Calculated properties

When a surface Hf atom (bonded to 5 O, and to F of the adsorbate; 1.0 Å below the adsorbate-free surface's top heavy atom) beside the adsorbed product of the step WF5* → WF4* + F* (earlier: WF6 dissociates at its bond to F) on clean (1̄11)-oriented monoclinic HfO₂ surface (adsorbate coverage of 0.76 per nm²) is calculated with r2SCAN on r2SCAN+rVV10 geometries (remark: the product may have lower forms), the ground-state QTAIM charge of Hf is 2.66 e and the Hf Bader charge (core-hole state, incl. hole charge) is 2.80 e.